Simulation summary

According to rev-vdW-DF2, TaW6Ru intermetallic (space group P4/mmm) has a formation energy of 0.04 eV per atom.
According to PET-OMat-S (machine-learned potential), HfSnZnN (space group Cmcm) (remark: doubtful: it includes the strain energy of another functional's geometry) has a formation energy of -0.28 eV per atom.
At the AM05 level, KRb2Pb2Cl8 (space group P-1) (remark: doubtful: it includes the strain energy of another functional's geometry) shows a formation energy of -1.53 eV per atom.
At the DFT-r2SCAN level, Ga8P7Sb (space group I-42m) shows a formation energy of -0.45 eV per atom.
According to BEEF-vdW, WTi5Al2 (space group P-4m2) (remark: doubtful: it includes the strain energy of another functional's geometry) has a formation energy of -0.18 eV per atom.
At the DFT-r2SCAN level, In5As2Sb3 (space group Immm) shows a formation energy of -0.07 eV per atom.
According to DFT-r2SCAN, ZrNbZn6 intermetallic (space group Amm2) has a formation energy of -0.23 eV per atom.
According to DFT-PBEsol, Sn6CSe2 (space group C2/m) has a formation energy of 0.17 eV per atom.